First-principles data

According to r²SCAN+rVV10 with HSE06 band edges, interstitial Na in monoclinic As2Se3 (P21/c) (with the pure elements as reservoirs) (remark: a lower state may be missing; not checked against measurements) has a formation energy with Fermi level in mid gap of -1.45 eV and a most stable charge with Fermi level in mid gap of 1 e. According to r²SCAN with HSE06 band edges, a Ge_{Si} center in hexagonal MoSi₂ (with the pure elements as reservoirs) (remark: an unsure finite-size correction; not checked against measurements) has a formation energy with Fermi level in mid gap of 0.74 eV and a most stable charge with Fermi level in mid gap of 0.00 e. According to r²SCAN with HSE06 band edges, interstitial F in α-quartz SiO2 (P3221) (with the pure elements as reservoirs) (remark: a lower state may be missing; not checked against measurements) has a formation energy with Fermi level in mid gap of -1.03 eV and a most stable charge with Fermi level in mid gap of -1 e. At the rev-vdW-DF2 with HSE06 band edges level, an Oᵢ center in zinc-blende GaP (with the pure elements as reservoirs) (remark: a lower state may be missing; not checked against measurements) shows a formation energy with Fermi level in mid gap of -1.37 eV and a most stable charge with Fermi level in mid gap of 0.00 e. According to HSE06, a Br_{O} center in ordered Hf₀.₅Zr₀.₅O₂ (Cmmm, No. 65) (on the 4g site with 1 Hf + 2 Zr neighbours at a mean 2.10 Å, with the pure elements as reservoirs) (remark: a lower state may be missing; not checked against measurements) has a formation energy with Fermi level in mid gap of 4.81 eV, a most stable charge with Fermi level in mid gap of 1 e, a formation energy with Fermi level at valence band top (charge +1) of 2.15 eV, a formation energy with Fermi level at valence band top (charge 0) of 7.13 eV and a formation energy with Fermi level at valence band top (charge -1) of 12.13 eV. According to rev-vdW-DF2 with HSE06 band edges, a Sb_{Ca} center in CaF₂ (Fm-3m, No. 225) (with the pure elements as reservoirs) (remark: not checked against measurements) has a formation energy with Fermi level in mid gap of 6.24 eV and a most stable charge with Fermi level in mid gap of 1 e. According to r²SCAN with HSE06 band edges, a B_{Ge} center in ordered Ge₀.₂₅Si₀.₇₅ (P-4m2, No. 115) (an ordered alloy, with the pure elements as reservoirs) (remark: not checked against measurements) has a formation energy with Fermi level in mid gap of 0.62 eV and a most stable charge with Fermi level in mid gap of -1 e. According to rev-vdW-DF2 with HSE06 band edges, a Ti_{Si} center in 3C-SiC (F-43m, No. 216) (with the pure elements as reservoirs) (remark: not checked against measurements) has a formation energy with Fermi level in mid gap of 1.22 eV and a most stable charge with Fermi level in mid gap of 0.00 e. At the rev-vdW-DF2 with HSE06 band edges level, Ge on Te's site in α-TeO2 (P41212) (with the pure elements as reservoirs) (remark: not checked against measurements) shows a formation energy with Fermi level in mid gap of -0.47 eV and a most stable charge with Fermi level in mid gap of 0.00 e. At the r²SCAN with HSE06 band edges level, an Au_{Zn} center in ZnInGaO₄ (R3m, No. 160) (with the pure elements as reservoirs) (remark: not checked against measurements) shows a formation energy with Fermi level in mid gap of 4.45 eV and a most stable charge with Fermi level in mid gap of 1 e. According to HSE06, an In_{Ga} center in ordered Ga₀.₁₂₅Al₀.₈₇₅N (Cm, No. 8) (an ordered alloy, with the pure elements as reservoirs) (remark: not checked against measurements) has a formation energy with Fermi level in mid gap of 1.87 eV, a most stable charge with Fermi level in mid gap of 0.00 e and a formation energy with Fermi level at valence band top (charge 0) of 1.87 eV. At the r²SCAN with HSE06 band edges level, a Nᵢ center in ferroelectric LiTaO₃ (with the pure elements as reservoirs) (remark: a lower state may be missing; not checked against measurements) shows a formation energy with Fermi level in mid gap of 4.42 eV and a most stable charge with Fermi level in mid gap of 0.00 e.